| compound | symmetry | theory | formation energy [eV per atom] |
|---|---|---|---|
| GaKFr2Cl6 | Fm-3m, cubic | PET-MAD-S 1.6 (machine-learned potential) | -1.95 |